crystal & space group & method & remark & enthalpy of mixing ΔH_mix from the I4mm end members Cs4TeHI and Rb4TeHI [meV atom⁻¹] \\
\hline
CsRb3TeHI & #44 & r2SCAN+D3(BJ) & doubtful: it includes the strain energy of another functional's geometry & 21.26 \\